Simulation summary

| Formula | Space group | Functional | Remark | Energy of mixing ΔE_mix (reference states: SnSe and GeSe, both in space group Fm-3m) [meV/atom] |
|---|---|---|---|---|
| ordered Sn0.5Ge0.5Se | #123 | LDA | doubtful: the cell and its end members may not have kept one structure | 32.56 |